Computed values

[r²SCAN] BaRu(AsO4)2 in P-3, trigonal: lattice vibrational free energy at 50 K = 70 meV per atom, lattice vibrational free energy at 100 K = 68 meV per atom, lattice vibrational free energy at 200 K = 56 meV per atom, lattice vibrational free energy at 298 K = 37 meV per atom, lattice vibrational free energy at 600 K = -55 meV per atom, lattice vibrational free energy at 1000 K = -232 meV per atom
[r²SCAN] Ba2Bi2O5 in P21/c: lattice vibrational free energy at 50 K = 41 meV per atom, lattice vibrational free energy at 100 K = 37 meV per atom, lattice vibrational free energy at 200 K = 18 meV per atom, lattice vibrational free energy at 298 K = -11 meV per atom, lattice vibrational free energy at 600 K = -139 meV per atom, lattice vibrational free energy at 1000 K = -366 meV per atom
[r2SCAN+U] SrVF6 in P-1: lattice vibrational free energy at 50 K = 51 meV per atom, lattice vibrational free energy at 100 K = 49 meV per atom, lattice vibrational free energy at 200 K = 34 meV per atom, lattice vibrational free energy at 298 K = 11 meV per atom, lattice vibrational free energy at 600 K = -98 meV per atom, lattice vibrational free energy at 1000 K = -299 meV per atom
[r²SCAN] sodium tungsten phosphide Na6WP4 in P63mc, hexagonal: lattice vibrational free energy at 50 K = 34 meV per atom, lattice vibrational free energy at 100 K = 31 meV per atom, lattice vibrational free energy at 200 K = 13 meV per atom, lattice vibrational free energy at 298 K = -15 meV per atom, lattice vibrational free energy at 600 K = -143 meV per atom, lattice vibrational free energy at 1000 K = -373 meV per atom
[r²SCAN] ruthenium iridium oxide RuIrO4 in I41md, tetragonal: lattice vibrational free energy at 50 K = 81 meV per atom, lattice vibrational free energy at 100 K = 80 meV per atom, lattice vibrational free energy at 200 K = 74 meV per atom, lattice vibrational free energy at 298 K = 62 meV per atom, lattice vibrational free energy at 600 K = -8 meV per atom, lattice vibrational free energy at 1000 K = -154 meV per atom
[r²SCAN] CdSnGeAsP in P1, triclinic: lattice vibrational free energy at 50 K = 29 meV per atom, lattice vibrational free energy at 100 K = 23 meV per atom, lattice vibrational free energy at 200 K = 0.0 meV per atom, lattice vibrational free energy at 298 K = -34 meV per atom, lattice vibrational free energy at 600 K = -180 meV per atom, lattice vibrational free energy at 1000 K = -434 meV per atom
[r2SCAN+rVV10] silver vanadium selenide Ag3VSe4 in P-43m, cubic: lattice vibrational free energy at 50 K = 25 meV per atom, lattice vibrational free energy at 100 K = 18 meV per atom, lattice vibrational free energy at 200 K = -8 meV per atom, lattice vibrational free energy at 298 K = -46 meV per atom, lattice vibrational free energy at 600 K = -203 meV per atom, lattice vibrational free energy at 1000 K = -472 meV per atom
[r²SCAN] calcium palladium iridium oxide CaPdIrO6 in P-31c, trigonal: lattice vibrational free energy at 50 K = 70 meV per atom, lattice vibrational free energy at 100 K = 69 meV per atom, lattice vibrational free energy at 200 K = 60 meV per atom, lattice vibrational free energy at 298 K = 45 meV per atom, lattice vibrational free energy at 600 K = -38 meV per atom, lattice vibrational free energy at 1000 K = -202 meV per atom